DFT results

crystal; space group; case; method; remark; isotropic hyperfine constant a(²⁹Si) [MHz]; ²⁹Si anisotropic hyperfine parameter b (with A∥ = a + 2b) [MHz]
diamond cubic elemental silicon; -; Fe_i-H_i complex, charge +1, spin 1, about Cs symmetry, nucleus: Si with 4 Si at 2.35 to 2.38 Å and 1 Fe at 2.83 Å, 2.83 Å from the atom with the most spin, mean of 2 alike; r2SCAN on HSE06 geometries; the isotropic part lacks core polarization; -7.19; -0.86
beta-trisilicon tetranitride; P63/m; Ga_Si center, charge 0, spin 1/2, about Cs symmetry, nucleus: Si with 4 N at 1.72 to 1.74 Å, 4.22 Å from the atom with the most spin, mean of 2 alike; r2SCAN on HSE06 geometries; the isotropic part lacks core polarization; 1.73; -0.15
4H-carborundum; -; Ti_i center, 4H polytype, charge 0, spin 1, about Cs symmetry, nucleus: Si with 4 C at 1.86 to 1.98 Å and 1 Ti at 2.45 Å, 2.45 Å from the atom with the most spin, mean of 2 alike; DD-PBE0 on HSE06 geometries; "the ground state is unsure; the isotropic part lacks core polarization"; 11.1; 0.82